DFT results

Compound; Symmetry; Theory; Result
TaCuAg2Te4; P-42m; r²SCAN; "shear modulus 13 GPa; Young's modulus 33 GPa"
Al4CoFe; P4/mmm; r²SCAN; bulk modulus 147 GPa
ScNdBr3; C2/m; r2SCAN+rVV10; "density 4.79 g/cm³; energy above competing phases 57 meV/atom"
trititanium aluminide (Ti3Al); P6_3/mmc; linear response in r2SCAN; electron-phonon coupling λ 0.22
Re3Rh; P63/mmc; r²SCAN; "ratio of the second-greatest to the greatest of the three principal plasma energies 0.74; share of sunlight that a flat surface absorbs 38 %; transmittance of daylight through a film 200 nm thick 0.00 %; plasmonic quality −ε1/ε2 at 555 nm 0.00; reflectance at 555 nm 52 %; contrast of the reflectance between polarisations at 555 nm 2 points"
Cu3SrGe4O12; Im-3; r2SCAN+U; "density 6.60 g/cm³; energy above competing phases 45 meV/atom"
Ti2AlO5; Cmcm; r2SCANh; "largest atomic moment 0.31 μB; magnetisation 0.00 T; lead of parallel spins over the best other order -2 meV per magnetic atom"
AsTe; Fm-3m; linear response in PBEsol; electron-phonon coupling λ 0.89